First-principles data

Q: What does r²SCAN give for ZrRe2 in P63/mmc?
A: The volume per atom is 17.3 Å^3/atom.

Task: estimate the rev-vdW-DF2 result for Mn2BiBr in R3m.
Answer: density of electronic states g(E) within roughly 0.2 eV on either side of the Fermi level 0.785 states/eV per atom, mean carrier speed at the Fermi energy 2.445 10⁵ m/s, spin polarization P close to the Fermi level -21.21 % and max. atomic spin moment m_s 2.969 μ_B

Task: estimate the GGA-PBEsol result for beta-manganese(IV) oxide (remark: not the ground state).
Answer: total magnetic moment per atom 0.99 μB/atom

Q: What does MACE-MPA-0 (machine-learned potential) give for ordered Mg0.75Zn0.25O in R-3m, rhombohedral?
A: The G_H is 90.61 GPa, the VRH-averaged elastic modulus E is 227.2 GPa, the ΔE (vs. P3m1 phase) is -26.96 meV per atom, the polycrystalline Poisson's ratio ν (Hill average) is 0.254, the longitudinal acoustic velocity (polycrystalline average) is 7.995 km/s and the aggregate shear-wave velocity V_S is 4.593 km/s.

Task: estimate the r²SCAN+rVV10 result for Mo1 Se6 Te1 in P4/mmm, tetragonal.
Answer: density of electronic states g(E) within roughly 0.2 eV on either side of the Fermi level 0.678 states/eV per atom

Q: What does LAK give for AuCuSn2 in P-31m?
A: The theoretical energy gap is 0.00 eV.

Q: What does PET-OMAD-S (machine-learned potential) give for Au1 Bi2 Cu5 Sn4 in Cm, monoclinic?
A: The G_H is 29.57 GPa, the VRH-averaged elastic modulus E is 79.27 GPa, the polycrystalline Poisson's ratio ν (Hill average) is 0.340, the longitudinal acoustic velocity (polycrystalline average) is 3.526 km/s, the aggregate shear-wave velocity V_S is 1.735 km/s and the Debye characteristic temperature from elastic data is 214.3 K.

Task: estimate the GGA-PBEsol result for Ag1 In1 O6 V2 in P4/mmm, tetragonal (under an applied pressure of 8 GPa).
Answer: cell parameter a 3.715 Å, cell length c 7.456 Å, density ρ 6.785 g cm⁻³, mean distance to the closest neighbouring atom 2.003 Å, shortest V–X distance (X in the first shell) 1.821 Å and maximum first-shell V–neighbour separation r_max 1.907 Å

Task: estimate the r²SCAN result for Au2 Th1 in P6/mmm, hexagonal.
Answer: density of electronic states g(E) within roughly 0.2 eV on either side of the Fermi level 0.562 states/eV per atom and mean carrier speed at the Fermi energy 5.175 10⁵ m/s

Task: estimate the DFT-LDA result for ordered PbS0.25Se0.25Te0.5 in R3m, rhombohedral (biaxial ε_∥ = +2%, (0001) plane).
Answer: strain perpendicular to the (0001) plane -2.273 %

Measurements on unstrained LiBr (rock salt, Fm-3m) find a band gap of 7.6 eV (mostly low-temperature values).
Task: estimate the HSE06@PBE result for rock-salt LiBr in Fm-3m (+3.6% shear strain between [001] and [110]).
Answer: theoretical E_g^dir 5.896 eV

Q: What does SCAN give for zinc-blende beryllium telluride?
A: The volume per atom is 22.4 Å^3/atom.